Simulation summary

With r2SCAN+rVV10, we obtain for Cs4AlSbCl12 in P4/mmm, No. 123 a formation energy of -1.87 eV per atom. Calculations on CuNiO2 in P6_3/mmc, No. 194 with r2SCAN+U yield a nearest neighbours (Cu–O) of 1.79 Å and a nearest neighbours (Ni–O) of 1.99 Å.